crystal  space group  system  functional  remark  result  measured
YZr2Zn  P4mm  (110) surface, 9.3 Å film  BEEF-vdW  -  calculated band gap 0.0 eV  -
In2Al6P5As3  P3m1  neutral P vacancy (site 3 of 5), 48-atom cell  HSE  -  calculated gap between filled and empty levels 0.000 eV; largest spin moment on one atom 0.110 μB  -
SrAl3Si  I4mm  Zn dopant on a Si site, 1 of 5 replaced  optB88-vdW  doubtful: it includes the strain energy of another functional's geometry  substitution energy -0.5 eV  -
rhodium aluminide  P213  -  r²SCAN  -  lattice constant a 4.789 Å; density 7.855 g/cm³; mean distance to the nearest neighbour 2.506 Å; mean distance from Al to its 13 nearest neighbours 2.749 Å  RhAl (Pm-3m): density 8.1 g/cm³ (X-ray)
In4AlN3P2  R3m  C substituting for N (next to 4 In), 16.7% C  OFR2  -  density of states within about 0.4 eV of the Fermi level 0.147 states/eV per atom  -
Mg2Cd4S2TeSe3  C2  -  r²SCAN  doubtful  hole mass (harmonic mean over directions) 0.490 m_e  -
In5AlAs6  Pm  neutral missing In atom (site 4 of 5), 24-atom cell, chemical potentials of the pure elements  HSE  doubtful: it includes the strain energy of another functional's geometry  defect formation energy 4.4 eV  -
IrGa2  P-62m  -  GAM  -  density of states within about 0.2 eV of the Fermi level 0.322 states/eV per atom  -
HfAuAg  I4mm  neutral missing Hf atom, 27 atoms per supercell  rev-vdW-DF2  -  density of states within about 0.4 eV of the Fermi level 0.419 states/eV per atom  -
SrHOI  C2/m  -  r²SCAN  -  lattice constant a 12.16 Å; lattice constant b 4.410 Å; lattice constant c 7.543 Å  -
BaZn2Ge2O7  Cmcm  -  MACE-MPA-0 (machine-learned potential)  -  energy of formation -2.0 eV per atom  -
stannite Cu2HgSnTe4  -  Si dopant on a Te site, 1 of 16 replaced  r2SCAN+D3(BJ)-ATM+SOC  doubtful: it includes the strain energy of another functional's geometry  substitution energy 1.6 eV  -
PdNb2Te6  -  sheet  rev-vdW-DF2  -  work function 4.7 eV  -
ZrTaSi  P4/nmm  (100) facet, 7.6 Å thick film  GGA-PBEsol  -  surface energy 2.6 J/m²  -
Pd2AuAgSn4  P2/m  neutral Pd vacancy (next to 2 Ag and 6 Sn), 32-atom cell  r²SCAN  -  density of states within about 0.4 eV of the Fermi level 0.372 states/eV per atom  -
SrScAs  P4/nmm  (100) surface, 6.4 Å film  GGA-PBEsol  -  surface energy 0.9 J/m²  -
CuFeSb  -  (100) film, approximately 8 Å thick, with Mn on the outermost Cu sites  GGA-PBEsol  -  mean distance to the nearest neighbour 2.465 Å; height between the outermost atoms 6.226 Å; distance from a replaced site to the nearest atom of the rest of the film 2.534 Å  -
RuPtZnAl  F-43m  neutral Zn-on-Ru antisite defect, 32 atoms per supercell  rev-vdW-DF2  -  density of states within about 0.4 eV of the Fermi level 0.259 states/eV per atom  -
Fe3RhPd2  Cmmm  (100) surface, 5.7 Å film  r²SCAN  doubtful: it includes the strain energy of another functional's geometry  surface energy 2.0 J/m²  -
Zr4TiC5  I4/mmm  (001) facet, 11.5 Å thick film  r2SCAN+SOC  -  surface energy 1.7 J/m²  -
zinc silicate-V  Imma  Co dopant on a Zn site (site 2 of 3), 1 of 8 replaced  r²SCAN  -  substitution energy 0.9 eV  -
MgSc2Ir  Fm-3m  Mn dopant on a Sc site, 1 of 16 replaced  r²SCAN  -  lattice constant a 6.649 Å; mean distance from the doped site to its 8 nearest neighbours 2.829 Å; change in volume per atom -1.066 %  -
Ta4Rh5  I4/mmm  (100) facet, 4.2 Å thick film  r²SCAN  -  work function 4.5 eV  -
SiSn  Fmmm  -  BEEF-vdW  -  density of states within about 0.4 eV of the Fermi level 0.124 states/eV per atom  -